Calculated properties

CHC on Pt(111)
functional: optB88-vdW//rev-vdW-DF2
remark: the same calculation in rev-vdW-DF2 missed its lab check
formation energy with CH4(g) and H2(g) as reference states: 3.05 eV

intermediate of the gas-phase ligand exchange Ti(N(CH3)2)3Cp + BH3 → TiH(N(CH3)2)2Cp + BH2N(CH3)2, on the singlet surface, new bonds made with the old ones still present
functional: PW6B95-D3(BJ)//ωB97X-D3(BJ)
remark: not checked against measurements
relative enthalpy at 298 K (vs. separated reactants): -173.1 kJ mol⁻¹

monoclinic HfO2, Ir interstitial, μ_tot(q = 0) = 1 μB, μ_tot(q = -1) = 0 μB, q = -1 in a metastable atomic configuration
functional: r2SCAN meta-GGA
remark: one charge is never the lowest (negative U); such energies were too low in their lab check
vertical emission energy for radiative electron capture at charge state 0: 0.18 eV
vertical absorption energy for exciting an electron from the defect at charge -1 to the conduction band: 2.71 eV

β-Si3N4 in P63/m, Os on Si's site, net spin 1 μB at charge -1 and 0 μB at charge -2, in a metastable form at charge -2
functional: r2SCAN meta-GGA
remark: one charge is never the lowest (negative U); a lower electronic state was found; such values missed their lab check
Franck–Condon relaxation energy in charge state -1 after a vertical transition from charge state -2: 0.80 eV
Huang–Rhys factor for lattice relaxation after the charge-state change -2 → -1, evaluated in charge state -1: 23
effective phonon energy at charge -1, -1/-2 configuration coordinate: 28 meV
Franck–Condon relaxation energy in charge state -2 after a vertical transition from charge state -1: 0.74 eV
Huang–Rhys factor for lattice relaxation after the charge-state change -1 → -2, evaluated in charge state -2: 21
effective phonon energy at charge -2, -1/-2 configuration coordinate: 27 meV

the gas-phase reaction HfCp2Cl2 + HOSiH2OSiH2OH → Hf(OSiH2OSiH2OH)CpCl2 + CpH, second reactant: a molecular model of a pair of neighbouring silanols; surface modeled: silica
functional: r2SCAN-D4//ωB97X-D3(BJ)
remark: not checked against measurements
reaction enthalpy ΔHr (298 K): -40.5 kJ mol⁻¹

InAs in F-43m, slip by 1/6[11-2] on the (111) plane, glide set, p = 10×10²⁰ cm⁻³
functional: r2SCAN meta-GGA
remark: not checked against measurements
unstable stacking-fault energy, relaxed only along the normal: 847 mJ/m²
fractional slip displacement at the energy maximum, relaxed only along the plane normal: 0.5
ideal shear strength (atoms relaxed only normal to the slip plane): 11.23 GPa
generalized stacking fault energy (GSFE) at the end of the slip path, relaxed only normal to the fault plane: 27.9 mJ/m²

Ru(EtCp)2 adsorbed on Ru(0001) precovered with 0.6 (EtCp) per nm², cell cross-section 1.59 nm^2
functional: r2SCAN+rVV10//rev-vdW-DF2
remark: the same calculation in rev-vdW-DF2 missed its lab check on clean surfaces
Ead (negative = bound): -1.58 eV
ΔE_ads relative to the clean surface (positive = weaker adsorption): 0.25 eV

hydroxylated α-cristobalite SiO2(101) (single silanols, 4.9 OH/nm²), band of the O-H stretch of OH bonded to Si (2 modes per cell) at the reacting site before the step O-H* + SiMe2(NMe2)2 → O-SiMe2(NMe2)* + HNMe2, supercell cross-section 1.6 nm²
functional: DFT (PBEsol)
remark: not checked against measurements; rough, from few k-points
IR intensity per cell summed over both in-plane directions: 790 km/mol

reaction Ir(EtCp)(cod)* → Ir(cyclo[C(CHCH3)CHCHCHCH])(cod)* + H* on Ir(111), cod: 1,5-cyclooctadiene
functional: r2SCAN+rVV10//rev-vdW-DF2
remark: this method puts whole depositions too far uphill
energy change of the surface reaction, each species adsorbed on its own: -3.35 eV

bare α-Al2O3(0001), surface Al atom (bonded to 3 O, and to O of the adsorbate; 0.5 Å above the adsorbate-free surface's top heavy atom) beside reacted EtCOOH (split into C3H5O2 (on Al) and H (on O)), coverage 0.73 per nm²
functional: r2SCAN ΔSCF on r2SCAN+rVV10 geometries
remark: other products may be lower
aluminum 2p3/2 core-electron binding energy shift (ΔCEBE) from the same level in the substrate: 0.07 eV
initial-state contribution to the Al 2p3/2 core-level shift relative to the substrate peak: -0.37 eV
screening component of the substrate-referenced aluminum 2p3/2 binding-energy shift: 0.44 eV

aqueous half-reaction [Mn(OH)4(H2O)2]⁻ + e⁻ ⇌ [Mn(OH)4]²⁻ + 2 H2O
functional: PBE0-D3(BJ)/SMD//B3LYP-D4 with 12 explicit outer waters
remark: the method's mean absolute error on like measurements is 0.19 V
standard-state reduction potential referenced to SHE: -0.13 V

the gas-phase dissociative ionization e⁻ + AlMe3(OMe2) → AlMe3 + Me2O⁺ + 2 e⁻
functional: PBE0-D3(BJ)//ωB97X-D3(BJ)
remark: not checked against measurements
0 K thermochemical threshold energy: 10.37 eV